Br-adsorbed RuAl(110) (θ = 4.0 Br/nm², initially adsorbate-free surface), removal of one surface atom as Ru(g), periodic surface cell, 1.00 nm² in area by r2SCAN+rVV10 (remark: not checked against measurements; an upper bound; r2SCAN+rVV10's magnetism here may be an artefact) → ΔE_removal at the most favorable site found, with any ligands drawn from the surface 7.23 eV